| Compound | Space group | System | Functional | Remark | Surface energy [J/m^2] |
|---|---|---|---|---|---|
| VMo | Pm-3m | (110) surface, 10.7 Å film | HSE06 | doubtful: it includes the strain energy of another functional's geometry | 3.0 |
| rhombohedral CsIBr2 (cesium dibromoiodide) | R-3m | (11-20) surface plane, film thickness 16.1 Å | PBEsol | - | 0.1 |
| monoclinic In4Sn5 (010) surface | C2/m | film thickness 9.6 Å | r²SCAN+SOC | doubtful: it includes the strain energy of another functional's geometry | 0.4 |
| hexagonal Ti4AlSiN2 (11-20) surface | P-6m2 | film thickness 5.9 Å | PET-MAD-S 1.6 (machine-learned potential) | - | 2.3 |
| tetragonal CaYS2 (110) surface | P4/mmm | film thickness 8.3 Å | PBEsol | - | 0.6 |
| monoclinic Mg2Au2Ag3 (100) surface | C2/m | film thickness 4.4 Å | PET-OMAD-S (machine-learned potential) | - | 1.2 |
| orthorhombic Ga5P2Sb3 (100) surface | Imm2 | film thickness 8.3 Å | PET-OMAD-S (machine-learned potential) | - | 0.6 |
| tetragonal Y4ScAs5 (100) surface | I4/m | film thickness 9.0 Å | PBEsol | - | 1.1 |
| tetragonal Pt8Sn (001) surface | I4/mmm | film thickness 5.9 Å | HSE06 | doubtful: it includes the strain energy of another functional's geometry | 1.8 |
| tetragonal Sc2ZrAl5 (100) surface | I4/mmm | film thickness 10.2 Å | SevenNet-0 (machine-learned potential) | - | 1.3 |
| hexagonal Mg2PtSn (0001) surface | P63/mmc | film thickness 8.4 Å | PET-MAD-S 1.6 (machine-learned potential) | - | 1.1 |
| tetragonal Sc3Ni2Ga (110) surface | P4/mmm | film thickness 6.7 Å | BEEF-vdW | doubtful: it includes the strain energy of another functional's geometry | 1.3 |